DFT results

Task: estimate the r²SCAN shifted to the HSE06 gap + SOC result for wurtzite cadmium telluride.
Answer: calculated energy difference ΔE (absorption onset minus band gap) 0.12 eV, direct absorption onset at α = 10 μm⁻¹ 2.90 eV, direct absorption coefficient at 589 nm 3.8 per μm and ideal solar cell efficiency η (thickness L = 0.5 μm, direct absorption) 29.6 %

Task: estimate the r²SCAN shifted to the HSE06 gap result for Ag2MnSiS4 in I-42m, No. 121.
Answer: calculated energy difference ΔE (absorption onset minus band gap) 0.12 eV, direct absorption onset at α = 10 μm⁻¹ 3.55 eV, direct absorption coefficient at 589 nm 0.00 per μm and ideal solar cell efficiency η (thickness L = 0.5 μm, direct absorption) 7.5 %

Q: What does r²SCAN+U shifted to the HSE06 gap give for MgNi2O4 in I41/amd, No. 141?
A: The calculated energy difference ΔE (absorption onset minus band gap) is 0.38 eV, the direct absorption onset at α = 10 μm⁻¹ is 2.31 eV, the direct absorption coefficient at 589 nm is 0.00 per μm and the ideal solar cell efficiency η (thickness L = 0.5 μm, direct absorption) is 14.6 %.

Q: What does r²SCAN shifted to the HSE06 gap give for Mg2In3TiS8 in R-3m, No. 166?
A: The calculated energy difference ΔE (absorption onset minus band gap) is 0.14 eV, the direct absorption onset at α = 10 μm⁻¹ is 2.06 eV, the direct absorption coefficient at 589 nm is 12 per μm and the ideal solar cell efficiency η (thickness L = 0.5 μm, direct absorption) is 12.7 %.

Q: What does r²SCAN+rVV10 shifted to the HSE06 gap give for RbCeAgSe3 in Cmcm?
A: The calculated energy difference ΔE (absorption onset minus band gap) is 0.30 eV, the direct absorption onset at α = 10 μm⁻¹ is 2.09 eV, the direct absorption coefficient at 589 nm is 12 per μm and the ideal solar cell efficiency η (thickness L = 0.5 μm, direct absorption) is 20.7 %.

Q: What does r²SCAN shifted to the HSE06 gap give for Cu2InBS4 in I-4?
A: The calculated energy difference ΔE (absorption onset minus band gap) is 0.02 eV, the direct absorption onset at α = 10 μm⁻¹ is 3.13 eV, the direct absorption coefficient at 589 nm is 0.00 per μm and the ideal solar cell efficiency η (thickness L = 0.5 μm, direct absorption) is 12.7 %.

Q: What does r²SCAN+rVV10 shifted to the HSE06 gap give for Cs2CuBr2Cl2 in Cmce, No. 64?
A: The calculated energy difference ΔE (absorption onset minus band gap) is 0.25 eV, the direct absorption onset at α = 10 μm⁻¹ is 2.78 eV, the direct absorption coefficient at 589 nm is 0.00 per μm and the ideal solar cell efficiency η (thickness L = 0.5 μm, direct absorption) is 6.9 %.

Q: What does r²SCAN+rVV10 shifted to the HSE06 gap give for Tl3CeBi3S8 in R-3m?
A: The calculated energy difference ΔE (absorption onset minus band gap) is 0.48 eV, the direct absorption onset at α = 10 μm⁻¹ is 2.75 eV, the direct absorption coefficient at 589 nm is 3.2 per μm and the ideal solar cell efficiency η (thickness L = 0.5 μm, direct absorption) is 19.8 %.

Q: What does r²SCAN+U shifted to the HSE06 gap give for Sr2Fe2(PO4)3F2 in P-1, No. 2?
A: The calculated energy difference ΔE (absorption onset minus band gap) is 0.02 eV, the direct absorption onset at α = 10 μm⁻¹ is 0.79 eV and the ideal solar cell efficiency η (thickness L = 0.5 μm, direct absorption) is 23.6 %.

Q: What does r²SCAN+rVV10 shifted to the HSE06 gap give for Tl2YAcS4 in P2/m?
A: The calculated energy difference ΔE (absorption onset minus band gap) is 0.93 eV, the direct absorption onset at α = 10 μm⁻¹ is 3.78 eV, the direct absorption coefficient at 589 nm is 0.00 per μm and the ideal solar cell efficiency η (thickness L = 0.5 μm, direct absorption) is 3.6 %.

Task: estimate the r²SCAN+rVV10 shifted to the HSE06 gap result for Ba2Ca2BiSbSe in I4mm, No. 107.
Answer: calculated energy difference ΔE (absorption onset minus band gap) 0.07 eV, direct absorption onset at α = 10 μm⁻¹ 1.85 eV, direct absorption coefficient at 589 nm 21 per μm and ideal solar cell efficiency η (thickness L = 0.5 μm, direct absorption) 28.4 %

Q: What does r²SCAN+rVV10 shifted to the HSE06 gap give for CsSnSb in P63mc?
A: The calculated energy difference ΔE (absorption onset minus band gap) is 0.11 eV, the direct absorption onset at α = 10 μm⁻¹ is 1.85 eV, the direct absorption coefficient at 589 nm is 24 per μm and the ideal solar cell efficiency η (thickness L = 0.5 μm, direct absorption) is 16.6 %.

Task: estimate the r²SCAN shifted to the HSE06 gap + SOC result for Na2PtC2 in P-3m1, No. 164.
Answer: calculated energy difference ΔE (absorption onset minus band gap) 0.15 eV, direct absorption onset at α = 10 μm⁻¹ 1.25 eV and ideal solar cell efficiency η (thickness L = 0.5 μm, direct absorption) 18.5 %

Task: estimate the r²SCAN shifted to the HSE06 gap result for Ba2AlNbS6 in R-3m, No. 166.
Answer: calculated energy difference ΔE (absorption onset minus band gap) 0.59 eV, direct absorption onset at α = 10 μm⁻¹ 1.69 eV, direct absorption coefficient at 589 nm 38 per μm and ideal solar cell efficiency η (thickness L = 0.5 μm, direct absorption) 16.0 %

Q: What does r²SCAN+rVV10 shifted to the HSE06 gap give for Ge2TeSe in R3m?
A: The calculated energy difference ΔE (absorption onset minus band gap) is 0.98 eV, the direct absorption onset at α = 10 μm⁻¹ is 1.58 eV, the direct absorption coefficient at 589 nm is 30 per μm and the ideal solar cell efficiency η (thickness L = 0.5 μm, direct absorption) is 5.2 %.

Q: What does r²SCAN+U shifted to the HSE06 gap give for LiSnVCl6 in P-31c?
A: The calculated energy difference ΔE (absorption onset minus band gap) is 0.11 eV, the direct absorption onset at α = 10 μm⁻¹ is 3.62 eV, the direct absorption coefficient at 589 nm is 0.00 per μm and the ideal solar cell efficiency η (thickness L = 0.5 μm, direct absorption) is 12.3 %.

Task: estimate the r²SCAN+rVV10 shifted to the HSE06 gap result for K2FeGeTe4 in I-42m, No. 121.
Answer: calculated energy difference ΔE (absorption onset minus band gap) 0.49 eV, direct absorption onset at α = 10 μm⁻¹ 1.50 eV, direct absorption coefficient at 589 nm 7.6 per μm and ideal solar cell efficiency η (thickness L = 0.5 μm, direct absorption) 18.7 %

Q: What does r²SCAN shifted to the HSE06 gap give for SrNb2S4 in Pbcm, No. 57?
A: The calculated energy difference ΔE (absorption onset minus band gap) is 0.63 eV, the direct absorption onset at α = 10 μm⁻¹ is 1.97 eV, the direct absorption coefficient at 589 nm is 18 per μm and the ideal solar cell efficiency η (thickness L = 0.5 μm, direct absorption) is 16.6 %.

Q: What does r²SCAN+U shifted to the HSE06 gap give for ErNiO3 in P21/c (remark: 4f levels left out)?
A: The calculated energy difference ΔE (absorption onset minus band gap) is 0.19 eV, the direct absorption onset at α = 10 μm⁻¹ is 1.49 eV, the direct absorption coefficient at 589 nm is 50 per μm and the ideal solar cell efficiency η (thickness L = 0.5 μm, direct absorption) is 27.2 %.

Q: What does r²SCAN+rVV10 shifted to the HSE06 gap give for Rb2CeTe3 in C2/m, No. 12?
A: The calculated energy difference ΔE (absorption onset minus band gap) is 0.10 eV, the direct absorption onset at α = 10 μm⁻¹ is 1.63 eV, the direct absorption coefficient at 589 nm is 24 per μm and the ideal solar cell efficiency η (thickness L = 0.5 μm, direct absorption) is 29.6 %.

Q: What does r²SCAN+rVV10 shifted to the HSE06 gap give for K2AuBr7 in I4/mmm, No. 139?
A: The calculated energy difference ΔE (absorption onset minus band gap) is 0.17 eV, the direct absorption onset at α = 10 μm⁻¹ is 2.00 eV, the direct absorption coefficient at 589 nm is 13 per μm and the ideal solar cell efficiency η (thickness L = 0.5 μm, direct absorption) is 21.8 %.

Task: estimate the r²SCAN shifted to the HSE06 gap result for zirconium(IV) nitride (Zr3N4) in R-3m, No. 166.
Answer: calculated energy difference ΔE (absorption onset minus band gap) 0.29 eV, direct absorption onset at α = 10 μm⁻¹ 3.29 eV, direct absorption coefficient at 589 nm 0.36 per μm and ideal solar cell efficiency η (thickness L = 0.5 μm, direct absorption) 15.0 %

Q: What does r²SCAN shifted to the HSE06 gap give for YHTe in P-6m2?
A: The calculated energy difference ΔE (absorption onset minus band gap) is 0.02 eV, the direct absorption onset at α = 10 μm⁻¹ is 2.91 eV, the direct absorption coefficient at 589 nm is 0.00 per μm and the ideal solar cell efficiency η (thickness L = 0.5 μm, direct absorption) is 16.9 %.

Q: What does r²SCAN+rVV10 shifted to the HSE06 gap give for Rb3Pm2ScTe6 in C2/m (remark: 4f levels left out)?
A: The calculated energy difference ΔE (absorption onset minus band gap) is 0.68 eV, the direct absorption onset at α = 10 μm⁻¹ is 2.62 eV, the direct absorption coefficient at 589 nm is 0.00 per μm and the ideal solar cell efficiency η (thickness L = 0.5 μm, direct absorption) is 8.8 %.